Computed values

Task: estimate the HSE06 result for KSnO(AsO4) (Pna21).
Answer: theoretical direct band gap 4.31 eV, theoretical E_g^SOC 4.31 eV, ρ 4.16 g/cm³ and decomposition energy ΔE_d (compound minus competing phases) -17 meV per atom